Crystal & Symmetry & Theory & Formation energy per atom [eV atom⁻¹] \\
\hline
ZrP2S6 & P42/m & r²SCAN+rVV10 & -0.8 \\
triclinic HfS2Se & #2 & HSE06+D3 & -1.3 \\
orthorhombic CdK2MgP2 & #72 & r²SCAN+rVV10 & -0.7 \\
cubic CdTe4Y3 & #221 & DFT (PBE) & -1.1 \\
L12 Ag3Mg & - & DFT (PBE) & -0.2 \\
hexagonal KSbSn & #186 & r²SCAN+rVV10 & -0.4 \\
monoclinic GaTa2V3 & #8 & r2SCAN meta-GGA & -0.2 \\
monoclinic KP7 & #11 & r²SCAN+rVV10 & -0.2 \\